DFT results

Task: estimate the r2SCAN+rVV10 result for hexagonal Ni2Cr2Se5 in P6_3/mmc, hexagonal.
Answer: formation energy from the elements -0.60 eV/atom

Task: estimate the r2SCAN+rVV10 result for NaHg4SbSe3 in P-43m.
Answer: formation energy from the elements -0.23 eV/atom

Task: estimate the r2SCAN+U result for Co3(AsO4)2 in R-3m.
Answer: formation energy from the elements -1.41 eV/atom
As measured, Co3(AsO4)2 (phase not stated) has a formation enthalpy of -1864.3 kJ/mol (298.15 K).

Q: What does r2SCAN+rVV10 give for rhombohedral AgSnTe3 in R3m, rhombohedral?
A: The formation energy from the elements is -0.09 eV/atom.

Task: estimate the r2SCAN+rVV10 result for orthorhombic V3Al in Cmcm, orthorhombic.
Answer: formation energy from the elements -0.14 eV/atom

Task: estimate the r2SCAN+rVV10 result for monoclinic Ni4RuTa3Te4 in P2/m, monoclinic.
Answer: formation energy from the elements -0.35 eV/atom

Q: What does r²SCAN give for triclinic BaW2O7 in P-1, triclinic?
A: The formation energy from the elements is -2.63 eV/atom.

Q: What does r2SCAN+rVV10 give for Ge2TaSe4 in P3m1?
A: The formation energy from the elements is -0.52 eV/atom.

Q: What does r2SCAN+U give for triclinic MnFe3O2(PO4)2 in P-1, triclinic?
A: The formation energy from the elements is -2.13 eV/atom.

Q: What does r2SCAN+rVV10 give for galena (lead sulfide) in Fm-3m, cubic?
A: The formation energy from the elements is -0.67 eV/atom.
When it is measured, the formation enthalpy is -100.4 kJ/mol (298 K).

Task: estimate the r2SCAN+rVV10 result for rhombohedral Ag3RuCl6 in R-3m, rhombohedral.
Answer: formation energy from the elements -0.64 eV/atom

Q: What does r²SCAN give for trigonal NbFe2Rh3 in P-3m1, trigonal?
A: The formation energy from the elements is -0.31 eV/atom.